Crystal	Space group	Case	Functional	Result
IrSi	F-43m	at 12 GPa	PBEsol	density of states within about 0.2 eV of the Fermi level 0.342 states/eV per atom; mean Fermi velocity 8.972 10⁵ m/s
Ti3CoSi3Ge	#6	-	r2SCAN	density of states within about 0.2 eV of the Fermi level 0.545 states/eV per atom
RuNi3Si4	#146	-	r²SCAN+rVV10	density of states within about 0.2 eV of the Fermi level 0.304 states/eV per atom
rock-salt aluminium arsenide	#225	-	rSCAN	density of states within about 0.2 eV of the Fermi level 0.355 states/eV per atom; mean Fermi velocity 7.285 10⁵ m/s; energy relative to the zinc blende structure 370.1 meV/atom